First-principles data

| formula | space group | system | functional | remark | result |
|---|---|---|---|---|---|
| bixbyite In$_{2}$O$_{3}$ | - | Ge-for-In substitution next to a N-for-O substitution ($\mathrm{Ge_{In}}$–$\mathrm{N_{O}}$), charge +1, spin 1/2, on the In site with 6 O at a mean 2.18 Å, about C1 symmetry | HSE06 | this charge is never the stable one | net spin on all the Ge atoms -0.01 electrons; net spin on all the In atoms 0.00 electrons; net spin on all the N atoms 0.83 electrons; net spin on all the O atoms 0.18 electrons |
| sinoite (Si$_{2}$N$_{2}$O) | - | Al-for-Si substitution next to H in an interstitial position ($\mathrm{Al_{Si}}$–$\mathrm{H_{i}}$), charge +1, spin 1/2, about C1 symmetry, nucleus: O with 2 Si at 1.61 to 1.65 Å, 2.68 Å from the atom with the most spin | DD-PBE0 on HSE06 geometries | - | isotropic ¹⁷O hyperfine coupling a -0.66 MHz; axial ¹⁷O hyperfine coupling b (A∥ = a + 2b) -4.25 MHz; quadrupole coupling eQVzz/h of ¹⁷O -5.23 MHz; net spin on the atom (in its Voronoi cell) 0.021 electrons |
| hydrolytic Si–N scission mediated by aqueous H$_{3}$PO$_{4}$ in a Si(NHSiH$_{3}$)$_{2}$F-NHSiH$_{3}$ cluster representing silicon nitride | - | 3 further explicit waters, etchant at 1 mol/L, associative path | LC-ωPBE-D3(BJ)/SMD//B3LYP-D4 | this method missed its lab check | Gibbs energy of the seventh transition state relative to the separated reactants (H transfer, 25 °C) 9.0 kJ/mol; Gibbs energy of the seventh intermediate relative to the separated reactants (adduct, 25 °C) 9.1 kJ/mol; Gibbs energy of the eighth transition state relative to the separated reactants (Si-N breaks, 25 °C) 25.2 kJ/mol; Gibbs energy of the product complex relative to the separated reactants (25 °C) -25.3 kJ/mol |
| low-density a-InGaZnO$_{4}$ model with ρ = 5.24 g·cm⁻³ | - | O atom (bonded to 1 In, 2 Ga and 1 Zn; 3.48 Å from the defect) at an O vacancy holding one H (charge +1; as H on metal; the missing O was bonded to 2 In and 1 Ga; nearest metals In at 2.0 Å, Ga at 2.0 Å, In at 2.1 Å, Ga at 3.0 Å and In at 3.5 Å) | r²SCAN | such values missed their lab check; a learned potential made the glass | quadrupole coupling C_Q of ¹⁷O 2.70 MHz; field-gradient asymmetry η 0.88 |
| the reaction SiF2I* → SiF2* + I* on Si-terminated IrSi(011) (axes b < a < c) | - | - | RPBE//rev-vdW-DF2 | - | activation barrier from the adsorbed reactant 0.08 eV |
| amorphous InGaO_x (In/Ga = 3/1) | - | In atom (with a share of the trapped electrons; neighbours O at 2.07, 2.09, 2.09 and 2.31 Å; nearest metal Ga at 2.79 Å; 1.86 Å from the defect) at an O vacancy (charge 0; the missing O was bonded to 3 In and 1 Ga; nearest metals Ga at 1.6 Å, In at 1.9 Å, In at 2.4 Å, In at 2.5 Å and In at 3.7 Å) | r²SCAN | not checked against measurements; a learned potential made the glass; with the core hole its sign may differ | initial-state In 1s binding-energy shift (relative to its element's mean in the defect-free film) 0.18 eV; initial-state In 1s binding-energy shift (relative to the same atom without the defect) 0.24 eV |
| gas-phase reaction TaI5 + HF → TaFI4 + HI | - | - | transition-state theory on PBE0-D3(BJ) | not checked against measurements; the barrier from the reactants' complex may be much higher | log10 of the rate per molecule in s⁻¹ under 100 Pa of the co-reactant (200 °C) 1.9; log10 of the rate per molecule in s⁻¹ under 100 Pa of the co-reactant (300 °C) 2.1; log10 of the rate per molecule in s⁻¹ under 100 Pa of the co-reactant (400 °C) 2.2 |
| gas-phase ion-pair process e⁻ + GeF$_{2}$(OH)$_{2}$ → GeF$_{2}$(OH)⁺ + OH⁻ + e⁻ | - | - | r2SCAN-D4//ωB97X-D3(BJ) | not checked against measurements | thermochemical threshold energy at 0 K 11.94 eV |
| m-HfO$_{2}$ (space group P21/c) with substitutional V at 3.12% of cation sites and N at 1.56% of anion sites | - | stress-free, one quasi-random Hf31VO63N cell | r2SCAN+rVV10 | - | monoclinic angle 99.3 degrees; volume per cation site 34.13 Å³ |
| one Li atom on unsupported 1T-PtSe$_{2}$ monolayer with one missing Pt atom | - | at the transition state for passing through | r2SCAN+rVV10 | - | height above the sheet's mid-plane 0.02 Å; Bader charge of Li 0.85 e; Hirshfeld moment of Li 0.01 μB; net spin moment 1 μB; shortest Li-Se distance 2.21 Å; shortest Li-Pt distance 2.35 Å |
| a-InGaZnO (In:Ga:Zn = 1:4:1) | - | O atom (neighbours Ga at 1.79 Å (which has 4 O), Zn at 2.02 Å (4 O), In at 2.14 Å (5 O); H at 2.22 Å; 2.22 Å from the defect) at interstitial H (charge -1; as H on metal; nearest metals Ga at 1.5 Å, Zn at 1.7 Å, Ga at 2.9 Å, Ga at 3.3 Å and Ga at 3.4 Å) | HSE06 ΔSCF on r2SCAN geometries | not checked against measurements; a learned potential made the glass; usually not the lowest form at this charge; without the cell's charged background, about 0.2 eV higher per unit of positive charge | core-level O 1s binding-energy shift (relative to its element's mean in the defect-free film) -0.85 eV |
| Si | - | vanadium in an interstitial position | r²SCAN | may be far off, from a poor partition | Bader charge of the V atom (defect charge +2) 1.01 e; Bader charge of the V atom (defect charge -1) 0.71 e |
| amorphous SiO$_{2}$ with 4.1 OH/nm² | - | reaction O-[C4H12NSi]* + HfCp(OMe)3 → O-Hf(C5H5)(OMe)2* + [C4H12NSi]OMe (HfCp(OMe)3 = (cyclopentadienyl)trimethoxohafnium) at a full inhibitor layer of bis(dimethylamino)dimethylsilane (bound by SiMe2(NMe2)2 + H* → SiC4H12N* + C2H7N; 2.1 per nm²), less one molecule per cell,, 1.45 nm² cell | r2SCAN+rVV10 | not checked against measurements; one patch of a glass that a learned potential made; the reference layer relaxed to a lower form; the slab has a lower form | reaction energy (from the separated reactants to the adsorbed products) -0.17 eV; reaction energy (from the separated reactants to the separated products) -0.04 eV |
| wurtzite Al0.75Sc0.25N with Mg on 2.08% of the cation sites and O on 2.08% of the anion sites | - | stress-free, one quasi-random Al35Sc12MgN47O cell | LDA | the same calculation in r2SCAN+rVV10 missed its lab check | electromechanical coupling kt² 20.7 % |
| amorphous Al$_{2}$O$_{3}$ with 7.2 OH groups/nm² | - | Cl atom (bonded to Al of the surface) of reacted HCl (split into Cl (on Al) and H (on O)), coverage 0.90 per nm² | HSE06 ΔSCF on r2SCAN+rVV10 geometries | not checked against measurements; one small patch, and a learned potential made the glass; the surface is metastable, as it has a lower form; other products may be lower | core-level Cl 2p3/2 binding-energy shift (relative to Cl bonded to H in gaseous HCl) -3.29 eV |
| amorphous HfO$_{2}$ (6.7 F nm⁻²) | - | reaction Hf* + 4 F* + 4 HCl(g) → Hf vacancy + HfCl4(g) + 4 HF(g) at a top Hf atom (originally bonded to 5 F and 1 O), 1.19 nm² cell | rev-vdW-DF2//r2SCAN+rVV10 | r2SCAN+rVV10 missed its lab check on which materials etch; one patch of a glass that a learned potential made; the surface is metastable, as it has a lower form | overall reaction energy per atom removed 4.24 eV |
| dissociative electron attachment to gas-phase CoHF yielding CoH⁻ + F | - | - | PBE0-D3(BJ)//ωB97X-D3(BJ) | not checked against measurements; a ground state's spin is unsure | thermochemical threshold energy at 0 K 4.29 eV |
| amorphous In-Ga-Zn oxide (In:Ga:Zn = 4:2:3) | - | O atom (bonded to 1 Ga and 2 Zn; 3.68 Å from the defect) at an O vacancy (charge +2; the missing O was bonded to 2 In, 1 Ga and 1 Zn; nearest metals Ga at 2.1 Å, In at 2.4 Å, In at 2.5 Å, Zn at 2.7 Å and In at 3.0 Å) | HSE06 on r2SCAN geometries | such values missed their lab check; a learned potential made the glass | quadrupole coupling C_Q of ¹⁷O 4.97 MHz |
| GaN | - | O in an interstitial position ($\mathrm{O_{i}}$), net spin 1 μB at charge -1 and 0 μB at charge -2, in a metastable form at charge -2 | DD-r2SCAN | one charge is never the lowest (negative U); such barriers missed their lab check, and real ones can be far lower | classical capture barrier from the configuration-coordinate curves (electron capture at charge -1) 0.06 eV; Marcus capture barrier (electron capture at charge -1) 0.04 eV; Marcus capture barrier (hole capture at charge -2) 0.42 eV |
| wurtzite Al0.75Sc0.25N with Y on 8.33% of the cation sites | - | (0001) film at +1% biaxial strain, one quasi-random Al32Sc12Y4N48 cell, single domain | r2SCAN+rVV10 | not checked against measurements | elastic constant C11 284 GPa; elastic constant C12 142 GPa; elastic constant C13 127 GPa; elastic constant C33 206 GPa; elastic constant C44 103 GPa |
| AlN | - | Re-for-Al substitution ($\mathrm{Re_{Al}}$), in its lowest form at each charge | HSE06 | not checked against measurements | relaxation volume (charge +1, Fermi level at the valence band top) 4.0 Å³; relaxation volume (charge +1, Fermi level at the conduction band bottom) 11.0 Å³; slope of the formation energy with tensile biaxial strain in the (001) plane (charge +1, Fermi level at the valence band top) -69 meV/%; slope of the formation energy with tensile strain under uniaxial stress along [100] (charge +1, Fermi level at the valence band top, minimum over orientations) -34 meV/%; slope of the formation energy with tensile strain under uniaxial stress along [100] (charge +1, Fermi level at the valence band top, maximum over orientations) -14 meV/% |
| P42/nmc tetragonal ZrO$_{2}$:(Nb,N), Nb on 3.12% of cation sites, N on 1.56% of anion sites | - | stress-free, one quasi-random Zr31NbO63N cell | PBEsol | not checked against measurements | shortest edge of the pseudocubic cell 5.068 Å; middle edge of the pseudocubic cell 5.068 Å; longest edge of the pseudocubic cell 5.179 Å |
| reaction Ir(acac)(CO)* → Ir(acac)* + CO* on Ir(211) | - | acac: acetylacetonate | rev-vdW-DF2 | this method missed its lab check | activation barrier from the adsorbed reactant 0.15 eV |
| Li$_{2}$PtGa | #216 | r2SCAN structure | PBEsol + Boltzmann transport with a constant relaxation time | the same calculation in r2SCAN missed its lab check on Hall coefficients for a constant mean free path; the mean Hall coefficient's sign depends on the scattering that is assumed | ordinary weak-field Hall coefficient at 295 K (negative if electron-like) 0.618 ×10⁻¹⁰ m³/C |
| NO adsorbed on Si-terminated Mo5Si3(110) | - | - | detailed balance with unit sticking on r2SCAN+rVV10//rev-vdW-DF2 | the same calculation in rev-vdW-DF2 missed its lab check on binding energies | log10 of the desorption rate constant in s⁻¹ (200 °C) -12.9; log10 of the desorption rate constant in s⁻¹ (300 °C) -7.6; log10 of the desorption rate constant in s⁻¹ (400 °C) -4.0 |
| β-Si$_{3}$N$_{4}$(0001) with 6.0 × 10¹⁴ OH/cm² and 6.0 × 10¹⁴ NH/cm² | - | etch step (*N)2(*NH)Si(OH) + HCl(g) → (*N)2(*NH)SiCl + H2O(g) (HCl replacing OH), 1.50 nm² cell | HSE06-D3(BJ)//r2SCAN+rVV10 with a CCSD(T) cluster correction | not checked against measurements; the surface is metastable, as it has a lower form | adsorption energy before reaction (negative if bound) -0.28 eV; reaction energy (from the separated reactants to the separated products) 0.31 eV; reaction energy (from the separated reactants to the adsorbed products, before desorption) -0.10 eV; desorption energy of the gaseous product 0.41 eV |
| GaN:Ge (P6_3mc, N_Ge = 6.1×10²⁰ cm⁻³, substitutional on 1.39% of the N sublattice) | - | periodic array of neutral dopants, at the undoped r2SCAN lattice, no spin-orbit coupling | LAK on r2SCAN geometries | not checked against measurements | theoretical band gap of the undoped host 2.699 eV |
| Rh(111) with one Rh atom 2.2 Å below the surface replaced by N | - | N relaxes off the site | rev-vdW-DF2 | this method missed its lab check on pure metals | substitution energy (N taken from gaseous NH3 minus 3/2 H2, Rh returned to solid Rh) 3.00 eV; segregation energy (from the like site 4.3 Å deep, negative if this site is favored) -0.72 eV |
| S at the Ir/TaN coincidence phase boundary, (111) plane of Ir against the Ta-terminated (0001) plane of WC-type TaN | - | one solute atom per 1.02 nm², matched at 16:13 surface cells, rotated by 13.9°, TaN strained by 2.7% and 2.7% | r²SCAN | not checked against measurements; an idealized interface, with no sites tried inside the TaN; the host has moments that may be an artifact; the conductor would break within itself first | free-surface segregation energy from a substitutional site in bulk Ir (negative if bound) (solute on the Ir fracture surface) -5.05 eV |
| tin-alloyed rutile TiO$_{2}$ containing 5 Sn in place of Ti per 8 formula units | - | one quasi-random cell, stress-free | LDA | not checked against measurements | energy relative to 0.375 rutile TiO2 + 0.625 rutile SnO2 88.2 meV per formula unit |
| cyclo[CH(SiI)CHCHCHCH]* → cyclo[CH(Si)CHCHCHCH]* + I* on the Si-terminated (10-12) surface of NbSi$_{2}$ | - | - | rev-vdW-DF2 | this method missed its lab check | activation barrier from the adsorbed reactant 0.47 eV |
| otherwise H-terminated 4H-SiC(0001) | - | reaction C2H4(g) → C2H4* (addition to dangling bonds; one C atom bonds to the bare site) at a bare Si atom, a neighbouring Si bears H, 0.98 nm² cell | r2SCAN+rVV10 | - | zero-point correction to the adsorption energy before reaction 0.03 eV; zero-point correction to the reaction energy (from the separated reactants to the product) 0.02 eV |